Calculated properties

According to DFT-r2SCAN, Cm6NiSb2 [P-62m] has a bulk modulus of 60 GPa.
At the r2SCAN+rVV10 level, Pb1 Sn3 Te4 [Pm-3m] shows a volume of 32.4 Å3/atom.